Calculations on the reaction HCOOH* → HCOO* + H* on Mo(321) precovered with 5.4 I per nm² (1.11 nm² cell) with r2SCAN+rVV10//rev-vdW-DF2 (remark: the same calculation in rev-vdW-DF2 missed its lab check on clean surfaces' barriers; the layer rearranges into a higher form than its reference, and a lower one may exist) yield an activation barrier from the adsorbed reactant of 0.40 eV and a reverse activation barrier from the separately adsorbed products of 1.62 eV.

With r2SCAN, we obtain for interstitial platinum atom at a 30° Shockley partial dislocation in cubic Si (silicon) (#227) (Burgers vector 1/6⟨112⟩, line along ⟨110⟩, glide plane (111), core structure: glide set, with its core atoms paired along the line, one defect per 15.4 Å of line) a distance from Pt to its nearest atom (in the bulk, charge 0) of 2.40 Å, a Löwdin charge of Pt (in the bulk, charge 0) of 0.32 e and a relaxation volume (in the bulk, charge 0) of 14.0 Å³.

With RPBE//rev-vdW-DF2, we obtain for OH* on CsCl-structured RuSi(110), Ru/Si-terminated, precovered with 14.4 Si nm⁻² (periodic surface cell of 0.97 square nanometres) (remark: the same calculation in rev-vdW-DF2 missed its lab check on clean surfaces; the surface itself rearranges; an adsorbed state may be short-lived) a formation energy (against H2O(g) and H2(g)) of -0.80 eV and a change in adsorption energy from the clean surface (positive if weaker) of -0.66 eV.

With HSE06 ΔSCF on r2SCAN+rVV10 geometries, we obtain for a Si atom (in C3H9O4Si; bonded to H and 2 O, and to O of the surface) of the adsorbed product of the step O-SiHMe(OEt)* + O3 → O-SiH(OEt)(OOOMe)* (earlier: SiHMe(OEt)2 binds at O-H and loses OEt as EtOH) on α-cristobalite SiO2(101) with 4.9 single silanols per nm² (coverage 0.61 per nm²) (remark: not checked against measurements; the product may have lower forms) a core-level Si 2p3/2 binding-energy shift (relative to Si bonded to H, 2 O and C in gaseous SiHMe(OEt)2) of 1.14 eV.

With r2SCAN, we obtain for C on O's site in hexagonal La2O3 (P-3m1) (net spin 0 μB at charge +4 and 1 μB at charge +3, in a metastable form at charge +4) (remark: one charge is never the lowest (negative U); such barriers missed their lab check, and real ones can be far lower) a Marcus capture barrier (electron capture at charge +4) of 0.25 eV.

Calculations on La replacing Al complexed with Zn replacing Al in α-aluminum oxide (charge 0, spin 1/2, about C1 symmetry, nucleus: Zn with 4 O at 1.88 to 2.06 Å, part of the defect, 2.43 Å from the atom with the most spin) with r2SCAN on HSE06 geometries yield a quadrupole coupling eQVzz/h of ⁶⁷Zn of 25.7 MHz and a net spin on the atom (in its Voronoi cell) of 0.007 electrons.

Calculations on Sb-substituted Si3Ge (P-4m2, 1.04% of Si atoms replaced, dopant density 3.8×10²⁰ cm⁻³) (ordered alloy, periodic neutral dopants, site beside 2 Si and 2 Ge, undoped r2SCAN lattice, site symmetry mm2, no SOC) with r2SCAN (remark: the same calculation in HSE06 missed its lab check; another form is close in energy, and other methods may prefer it) yield a calculated change in the band gap (undoped host with as many electrons in jellium) of 0.000 eV.

Calculations on the reaction Y* + 3 F* + HI(g) → Y vacancy + YF2I(g) + HF(g) at a top Y atom (originally bonded to 3 O and 3 F) on fluorinated bixbyite Y2O3(111), with 3.1 F per nm² (1.94 nm² cell) with r2SCAN+rVV10 (remark: this method missed its lab check on which materials etch) yield an overall reaction energy per atom removed of 8.75 eV.